{"formula": "Tl2CdPbBr6", "sg": "R3", "xc": "GLLB-SC", "CBM effective mass [m0]": 0.43}
{"formula": "ZrPtPb", "sg": "F-43m", "xc": "MS2", "CBM effective mass [m0]": 0.77}
{"formula": "Mg4Ta2O9", "sg": "P6_3/m", "xc": "r²SCAN+D3(BJ)-ATM", "CBM effective mass [m0]": 1.04}
{"formula": "PbCaS2", "sg": "R-3m", "xc": "PBEsol+D3", "CBM effective mass [m0]": 0.26}
{"formula": "LiCa2NS", "sg": "P4/mmm", "xc": "r²SCAN+D3(BJ)", "CBM effective mass [m0]": 0.40}
{"formula": "Be4SO3", "sg": "Cm", "xc": "PBEsol", "CBM effective mass [m0]": 0.52}
{"formula": "PbCdBr2I2", "sg": "C2/m", "xc": "r²SCAN+D3(BJ)", "remark": "doubtful", "CBM effective mass [m0]": 0.38}
{"formula": "HgPb2Br4", "sg": "C2/m", "xc": "r2SCAN", "CBM effective mass [m0]": 0.27}
{"formula": "CsO4I", "sg": "I41/amd", "xc": "r2SCAN", "CBM effective mass [m0]": 0.69}
{"formula": "ordered Cs0.5K0.5AgO2", "sg": "C2", "xc": "r2SCAN", "remark": "doubtful", "CBM effective mass [m0]": 1.85}
{"formula": "KCa2InI6", "sg": "R3", "xc": "LDA", "CBM effective mass [m0]": 0.76}
{"formula": "Fr2AgGaF6", "sg": "Fm-3m", "xc": "optB86b-vdW", "CBM effective mass [m0]": 0.40}
{"formula": "AgIn5S4Se4", "sg": "P-42m", "xc": "PBEsol", "remark": "doubtful: the gap is so narrow that the bands may be inverted", "CBM effective mass [m0]": 0.10}
{"formula": "Na2CdSiSe4", "sg": "I-42m", "xc": "PBEsol", "CBM effective mass [m0]": 0.19}
{"formula": "AgTlGeBr6", "sg": "P312", "xc": "AM05", "CBM effective mass [m0]": 1.14}
{"formula": "KCd2InTe4", "sg": "I-42m", "xc": "LDA", "CBM effective mass [m0]": 0.08}
{"formula": "Cs3NbSe3Te", "sg": "R3m", "xc": "r2SCAN", "CBM effective mass [m0]": 1.17}
{"formula": "GaAl4As3Sb2", "sg": "R3m", "xc": "HSE06", "CBM effective mass [m0]": 0.12}
{"formula": "Li2Ba2PAs", "sg": "P-6m2", "xc": "HSE06", "remark": "doubtful", "CBM effective mass [m0]": 0.27}
{"formula": "InGa4AlP6", "sg": "P3m1", "xc": "r2SCAN", "remark": "doubtful", "CBM effective mass [m0]": 0.35}
{"formula": "LiBaSb", "sg": "P-6m2", "xc": "rev-vdW-DF2", "CBM effective mass [m0]": 0.13}
{"formula": "Rb2LaBiSe4", "sg": "P2/m", "xc": "r2SCAN", "remark": "doubtful", "CBM effective mass [m0]": 0.36}
{"formula": "Y3Ga2InN6", "sg": "C2/m", "xc": "PBEsol", "remark": "doubtful: the gap is so narrow that the bands may be inverted", "CBM effective mass [m0]": 0.09}
{"formula": "ordered Cs0.5K0.5CdCl2Br", "sg": "I4/mmm", "xc": "PBEsol", "CBM effective mass [m0]": 0.21}